## clean α-quartz SiO₂(0001) with siloxane-bridge termination, etch step (*O)3SiF + HF(g) + H2O(g) → (*O)2SiF2 + *OH + H2O(g) (HF breaking the Si-O back bond, with H2O as the proton's relay; once the site has reacted with 1 HF), 1.44 nm² cell
rev-vdW-DF2//r²SCAN+rVV10 results
remark: r2SCAN+rVV10 missed its lab check on barriers; a better way to the gas may need less
overall E_a (max. rise from any state to a later one, incl. desorption): 0.99 eV

## α-AlF3(01-12) with one added AlF3 unit, ligand transfer F* + NbCl5 → Cl* + NbFCl4, which hands Cl to the added Al atom (originally bonded to 5 F), 1.92 nm² cell
RPBE//r²SCAN+rVV10 results
remark: r2SCAN+rVV10 missed its lab check on barriers; a higher saddle may lie on the way; a lower path may exist; a more strongly bound state lies off this path; the barrier may be largely the molecule's release from another site
overall activation barrier including product desorption (maximum energy increase from any state to a subsequent one): 0.76 eV

## F in-diffusion at Mo(321) (stepped surface), the most weakly bound atom of an adsorbed layer of 10.8 F atoms/nm² (6 per cell), with the others left on the surface, from its most stable site up to 2.15 Å deep to that 2.15 to 4.3 Å deep
r²SCAN+rVV10 on rescaled rev-vdW-DF2 geometries results
remark: not checked against measurements
overall activation energy (no ZPE): 0.82 eV

## H penetration into TiSi(210) (Si/Ti termination), axes b < c < a, 1.0 H atoms/nm², from its most stable site up to 2.15 Å deep to that 2.15 to 4.3 Å deep
RPBE on rescaled rev-vdW-DF2 geometries results
remark: not checked against measurements
overall activation energy (no ZPE): 0.85 eV

## (110) facet of CuCl, ligand transfer Cl* + HI → I* + HCl, which hands I to a top Cu atom (originally bonded to 3 Cl), 1.60 nm² cell
RPBE//r²SCAN+rVV10 results
remark: r2SCAN+rVV10 missed its lab check on barriers; a lower path may exist; includes a rearrangement after desorption; the whole slab distorted, so it may not be the real surface
overall activation barrier including product desorption (maximum energy increase from any state to a subsequent one): 0.35 eV

## hydroxylated monoclinic ZrO2(-111), with 2.3 terminal OH, 2.3 bridging OH and 2.3 H2O per nm², reaction O-H* + Ti(OiPr)4 → O-Ti(OiPr)3* + iPrOH (first ligand exchange), 1.33 nm² cell
RPBE//r²SCAN+rVV10 results
remark: r2SCAN+rVV10 missed its lab check on barriers; the path ends above the lowest product, and the step's own rise may be far lower
effective energy barrier including the desorption step (largest climb from any state to any later state): 1.88 eV

## Si(110), with one H on each top Si atom, etch step (*Si)(*SiH)2Si• + ClF3(g) → (*Si)(*SiH)2SiF + ClF2(g) (the dangling bond taking F from ClF3), 1.25 nm² cell
rev-vdW-DF2//r²SCAN+rVV10 results
remark: r2SCAN+rVV10 missed its lab check on barriers; a structure isn't fully relaxed; no saddle was found; other bonds change too; semilocal DFT tends to lower or remove radicals' barriers
overall E_a (max. rise from any state to a later one, incl. desorption): 2.28 eV

## N out-diffusion at the (111) face of ferromagnetic nickel, 2.1 N atoms/nm², from its most stable site 2.15 to 4.3 Å deep to that up to 2.15 Å deep
r²SCAN+rVV10 on rescaled rev-vdW-DF2 geometries results
remark: the same calculation in rev-vdW-DF2 missed its lab check
overall activation energy (no ZPE): 1.73 eV

## H penetration into CoSi₂(110) (Co/Si termination), the most weakly bound atom of an adsorbed layer of 9.9 H atoms/nm² (8 per cell), with the others left on the surface, from its most stable site on the surface to that up to 2.15 Å deep
rev-vdW-DF2 results
remark: not checked against measurements; metastable, as a structure with another adatom moved lies lower; the saddle leads to a state with another adatom moved
overall activation energy (no ZPE): 1.27 eV

## hexagonal wurtzite ZnO(0001) surface hydroxylated with 5.6 bridge-bonded OH per nm², reaction O-GaCl2* + H2O → O-GaCl(OH)* + HCl (co-reactant's ligand exchange; following O-H* + GaCl3 → O-GaCl2* + HCl; the grafted Ga is bonded to one O and one OH of the surface), 1.08 nm² cell
RPBE//r²SCAN+rVV10 results
remark: r2SCAN+rVV10 missed its lab check on barriers; the barrier may be largely the molecule's release from another site; the path ends above the lowest product, and the step's own rise may be far lower; the polar slab has an unscreened field; the products lie above the transition state; the reference surface relaxed to a lower form; the saddle covers only part of the step
effective energy barrier including the desorption step (largest climb from any state to any later state): 3.00 eV

## (101̄4) facet of NiCl₂, ligand transfer Cl* + SiI(CH3)3 → I* + SiCl(CH3)3, which hands I to a top Ni atom (originally bonded to 5 Cl), 1.44 nm² cell
HSE06-D3(BJ)//r²SCAN+rVV10 results
remark: r2SCAN+rVV10 missed its lab check on barriers; includes a rearrangement after desorption
overall activation barrier including product desorption (maximum energy increase from any state to a subsequent one): 1.11 eV

## diffusion of subsurface H toward the Al/Ru-terminated RuAl(110) surface, the most weakly bound atom of an adsorbed layer of 10.5 H atoms/nm² (8 per cell), with the others left on the surface, from its most stable site up to 2.15 Å deep to that on the surface
RPBE on rescaled rev-vdW-DF2 geometries results
remark: not checked against measurements
overall activation energy (no ZPE): 0.06 eV